Crystal & Space group & Method & Largest local moment [μB] & Volume magnetization μ$_{0M}$ [T] & Energy of the lowest non-ferromagnetic order relative to the ferromagnetic state [meV per magnetic atom] \\
\hline
CsTiI3 & P63/mmc & r2SCAN+rVV10 & 1.55 & 0.00 & -130 \\